First-principles data

r2SCAN run on Ru2HfSi [Fm-3m, no. 225] finished: ε(0) = 53.6
r2SCAN run on ZnTaO3F [P-1, no. 2] finished: ε(0) = 12.6
r2SCAN+U and HSE06 run on CaLaCrSnO6 [Pc, no. 7] finished: ε(0) = 17.7
r2SCAN+U and HSE06 run on KCeF4 [Pnma] finished: ε(0) = 8.8
r2SCAN run on LiGaSi2O6 [C2/c, no. 15] finished: ε(0) = 8.8
r2SCAN run on HP2-silicon(IV) sulfide finished: ε(0) = 6.1
r2SCAN run on platinous sulfide (PtS) [P42/m, no. 84] finished: ε(0) = 16.6
r2SCAN and r2SCAN+rVV10 run on Sr2CaMgSe4 [P2/m, no. 10] finished: ε(0) = 13.2
r2SCAN run on MgZn7O8 [P3m1, no. 156] finished: ε(0) = 8.5
r2SCAN and r2SCAN+rVV10 run on hexagonal boron nitride finished: ε(0) = 5.2; vs measured: static permittivity = 4 (hexagonal, ceramic, at 1 MHz, hot-pressed)
r2SCAN run on RbF·H2O [Pnma, no. 62] finished: ε(0) = 5.6
r2SCAN run on lanthanum yttriate (LaYO3) [Ibca, no. 73] finished: ε(0) = 16.1; vs measured: LaYO3 (Pnma): static permittivity = 29 (film, La2O3 and Y2O3 combined 1:1)
PBEsol+U run on Ag3SbF12 [P-1, no. 2] finished: ε(0) = 6.6
r2SCAN+rVV10 and HSE06 run on Cs2CoS2 [Ibam, no. 72] finished: ε(0) = 7.6
r2SCAN run on K3LiP2O7 [C2221, no. 20] finished: ε(0) = 6.2
r2SCAN run on zirconium titanate (ZrTiO4) [P2/c, no. 13] finished: ε(0) = 28.6; vs measured: ZrTiO4 (disordered (high-temperature form), Pbcn): static permittivity = 42.4 (ceramic, at 8.3 GHz, 94% dense, quenched, cation-disordered)
r2SCAN run on Ba2Zn2(PO4)2(TeO3) [P21/c, no. 14] finished: ε(0) = 9.5
r2SCAN run on layered perovskite lanthanum dititanate [P21, no. 4] finished: ε(0) = 61.4; vs measured: static permittivity = 47 ((110) layered perovskite, at microwave frequency)
r2SCAN+U and HSE06 run on elpasolite Cs2KCrF6 finished: ε(0) = 6.3
r2SCAN run on Bi10Mo3O24 [C2] finished: ε(0) = 31.5
r2SCAN run on Zn(OH)2 [P212121] finished: ε(0) = 5.1
r2SCAN run on Be2TeSe [P-4m2] finished: ε(0) = 8.0
r2SCAN run on Li2C2O4 [P21/c] finished: ε(0) = 8.8
r2SCAN and r2SCAN+rVV10 run on Sc2TeSe2 [Immm, no. 71] finished: ε(0) = 20.7